formula, system, functional, remark, isotropic on-site force constant of I [eV/Å²]
3C-carborundum, "iodine dopant on a carbon site, in the q = +1 charge state", hybrid DFT (HSE06), "from a small supercell, whose images affect the defect strongly", 19.1